First-principles data

crystal; symmetry; system; method; remark; result
ordered Zr0.5Ti0.5Si; #38; -; r2SCAN+SOC; -; calculated band gap Eg 0.00 eV
Cd4Hg2S3Te3; Cm; -; PBEsol; -; "Hill shear modulus 14.41 GPa; modulus of elasticity (Hill average) 39.31 GPa; isotropic Poisson ratio (VRH) 0.364; longitudinal sound speed in the polycrystalline material 3.274 km s⁻¹; aggregate shear-wave velocity VS 1.515 km s⁻¹; Debye temperature from elastic wave velocities 164.8 K"
epsilon-InSe; #187; -; LDA; -; V/N 27.6 Å³/atom
TaW5Ti2; #139; -; PET-OMat-S (machine-learned potential); without LO-TO splitting; highest optical phonon frequency at Γ 270 cm^-1
Ni6Cu2C; #225; -; HSE06; -; bulk modulus K 196 GPa
ordered PbSe0.6Te0.4; #71; -; r2SCAN; -; "lattice parameter along the a axis 4.465 Å; length of lattice vector b 6.341 Å; cell length c 22.35 Å; ρ 8.020 g/cm3; mean nearest-neighbor separation 3.117 Å; distance from selenium to the closest atom in its first coordination shell 3.070 Å"
half-Heusler TiCoAs; -; -; LDA; without LO-TO splitting; highest optical phonon frequency at Γ 301 cm^-1
SrCu2S2; #139; -; optPBE-vdW; without LO-TO splitting; highest optical phonon frequency at Γ 286 cm^-1
NaCuHgSiSSe3; P1; -; PBEsol; -; softest optical mode frequency at q = 0 (negative if unstable) 31.61 cm^-1
IrRh2Te3S6; #12; -; PBEsol; doubtful; cell length c 7.778 Å
Sc2VPO8; #119; -; LDA+U; doubtful: it includes the strain energy of another functional's geometry; E_mix (ref. ScVO4 and ScPO4, both I41/amd) 3.947 meV per atom
CoIn4; #139; -; AM05; -; DOS near EF (about ±0.4 eV) 0.792 states/eV per atom
HfZrPtS6; #8; -; r2SCAN+rVV10; -; "ρ 5.672 g/cm3; mean nearest-neighbor separation 2.465 Å; lattice parameter along the a axis 13.44 Å; length of lattice vector b 3.613 Å; cell length c 8.252 Å; conventional unit cell angle β 106.2 degrees"
Pd9InSn2; #164; -; rev-vdW-DF2; -; DOS near EF (about ±0.4 eV) 0.635 states/eV per atom
LaIrPt; Imma; -; HSE06; -; formation energy from the elements -0.98 eV atom⁻¹
double perovskite Sr2AlTaO6; -; under an applied pressure of 8 GPa; PBEsol; -; calculated direct band gap 3.628 eV
V5Al; #65; under an applied pressure of 10 GPa; PET-OMat-S (machine-learned potential); -; softest optical mode frequency at q = 0 (negative if unstable) 155.2 cm^-1
AsPTe3; Cm; -; r2SCAN+D3(BJ); -; "lattice parameter along the a axis 14.51 Å; length of lattice vector b 3.939 Å; cell length c 9.914 Å; ρ 5.741 g/cm3; mean nearest-neighbor separation 2.634 Å; conventional unit cell angle β 93.91 degrees"
Ag2AlGaSSe3; #1; -; PET-OMAD-S (machine-learned potential); -; formation energy from the elements -0.52 eV atom⁻¹
RhAsO4; Cmmm; -; PBEsol; -; "ρ 6.719 g/cm3; mean nearest-neighbor separation 1.882 Å; lattice parameter along the a axis 6.215 Å; length of lattice vector b 6.380 Å; cell length c 3.014 Å; average of the 6 shortest interatomic distances from the As site 1.887 Å"
B8As7P; #156; -; PBEsol; doubtful; "mean high-frequency relative permittivity 9.698; isotropic average of the lattice thermal conductivity tensor at 300 K 313.6 W/(m·K); phonon thermal conductivity perpendicular to the c-axis at 300 K 320.3 W/(m·K); c-axis component of the lattice thermal conductivity tensor at 300 K 300.1 W/(m·K); κl,avg (300 K, no isotope scattering) 331.9 W/(m·K); polarization-averaged long-wavelength refractive index 3.114"
InGa3Te2S2; #156; applied [1-100]–[11-20] shear of +2.25%; HSE12s; -; calculated band gap Eg 0.54 eV
WPt3; #139; under an applied pressure of 5 GPa; MS2; -; calculated band gap Eg 0.00 eV
YRh2PtB; P4/mmm; -; PBEsol; -; "DOS near EF (about ±0.2 eV) 0.055 states/eV per atom; Hill shear modulus 84.99 GPa; modulus of elasticity (Hill average) 223.8 GPa; stiffness matrix element C11 345.0 GPa; stiffness matrix element C12 137.3 GPa; stiffness matrix element C13 118.9 GPa"
Pb2SBr2; #166; -; GLLB-SC; -; electron effective mass m* 0.36 m₀
Sr6GeO8; #225; -; PBEsol; -; "mean high-frequency relative permittivity 3.734; polarization-averaged long-wavelength refractive index 1.932; birefringence (ne − no) 0.000"
MgWO4; #63; -; r2SCAN; -; "aggregate shear-wave velocity VS 2.806 km s⁻¹; Debye temperature from elastic wave velocities 391.4 K"
Sc2PdCu; #123; lattice fixed to that of Sc2PdAg; vdW-DF-cx; -; "DOS near EF (about ±0.2 eV) 0.826 states/eV per atom; Fermi velocity averaged over the Fermi surface 4.449 10⁵ m/s"
L12 ZrRh3; Pm-3m; -; r2SCAN; -; "DOS near EF (about ±0.2 eV) 0.808 states/eV per atom; Fermi velocity averaged over the Fermi surface 4.698 10⁵ m/s"
Li2BaS2; #139; -; r2SCAN; -; V/N 20.3 Å³/atom
pyrite-type MgSe2; Pa-3; -; HSE06; -; calculated band gap Eg 2.64 eV
Co7Ag; Fm-3m; -; r2SCAN; without LO-TO splitting; highest optical phonon frequency at Γ 309 cm^-1